Computed values

Compound, Space group, Case, Method, Remark, Result
Ba2O8Si3, P21, "biaxial ε∥ = -1.5%, (001) plane", r²SCAN+D3(BJ)-ATM, -, strain-induced change in total energy 2.412 meV atom⁻¹; mean in-plane stress σ∥ (positive = tensile) -1.682 GPa
ordered Mg0.25Cd0.25Zn0.5O, R3m, "biaxial ε∥ = +1%, (11-20) plane", MACE-MPA-0 (machine-learned potential), -, strain-induced change in total energy 1.513 meV atom⁻¹; mean in-plane stress σ∥ (positive = tensile) 1.802 GPa
ordered Hg0.5Zn0.5O, R-3m, "(10-10) plane strained biaxially by -2.4%, remaining dimensions unchanged", r2SCAN, -, strain-induced change in total energy 18.84 meV atom⁻¹; mean in-plane stress σ∥ (positive = tensile) -9.918 GPa
GeI3, R-3, "biaxial ε∥ = +3%, (10-10) plane", rev-vdW-DF2, -, strain-induced change in total energy 3.477 meV atom⁻¹; mean in-plane stress σ∥ (positive = tensile) 0.406 GPa
IO6SrTl, P312, -3% [1-100] uniaxial strain, r2SCAN, -, strain-induced change in total energy 4.503 meV atom⁻¹; uniaxial tensile stress (negative in compression) -3.014 GPa
Au3In, Pmmn, +1.5% biaxial strain in the (001) plane, PBEsol, doubtful, strain-induced change in total energy 3.425 meV atom⁻¹
H2V2O5, C2/m, -2.4% biaxial strain in the (001) plane, PET-OMat-S (machine-learned potential), -, strain-induced change in total energy 10.16 meV atom⁻¹; mean in-plane stress σ∥ (positive = tensile) -6.309 GPa
L10 AuCu, -, "biaxial ε∥ = -4.5%, (100) plane", PBEsol, doubtful, strain-induced change in total energy 18.59 meV atom⁻¹
La2MgO6Si, R-3, "(0001) plane strained biaxially by -3.6%, remaining dimensions unchanged", PBEsol, -, strain-induced change in total energy 42.35 meV atom⁻¹; mean in-plane stress σ∥ (positive = tensile) -18.28 GPa
C2Cl2FNS, P212121, "biaxial ε∥ = +2.4%, (001) plane", r²SCAN+rVV10, -, strain-induced change in total energy 0.884 meV atom⁻¹; mean in-plane stress σ∥ (positive = tensile) 0.287 GPa
Cl2SSnZn, Cmcm, +0.8% [001] uniaxial strain, rev-vdW-DF2, -, strain-induced change in total energy 0.165 meV atom⁻¹; uniaxial tensile stress (negative in compression) 0.327 GPa
C3Si, Pmma, "(001) plane strained biaxially by +4.5%, remaining dimensions unchanged", r²SCAN-L, -, strain-induced change in total energy 60.44 meV atom⁻¹; mean in-plane stress σ∥ (positive = tensile) 24.61 GPa
V6MnCo, Cmmm, +0.75% biaxial strain in the (010) plane, PET-OMat-S (machine-learned potential), -, strain-induced change in total energy 1.543 meV atom⁻¹; mean in-plane stress σ∥ (positive = tensile) 2.642 GPa
spinel S2Ti, -, "biaxial ε∥ = -2%, (110) plane", r²SCAN-L, -, strain-induced change in total energy 6.519 meV atom⁻¹; mean in-plane stress σ∥ (positive = tensile) -2.473 GPa
HfTa4C3N, Cm, +0.5% uniaxial strain along [100], PET-OMAD-S (machine-learned potential), -, strain-induced change in total energy 0.331 meV atom⁻¹; uniaxial tensile stress (negative in compression) 1.700 GPa
Y5Mo2O12 (yttrium molybdenum oxide), C2/m, +1.5% [100] uniaxial strain, SevenNet-0 (machine-learned potential), -, strain-induced change in total energy 1.699 meV atom⁻¹; uniaxial tensile stress (negative in compression) 2.671 GPa